Simulation summary

monoclinic strontium pyrotantalate(110) (space group C2/m, #12), 16.7 Å thick | HSE12s+SOC | electron affinity 1.64 eV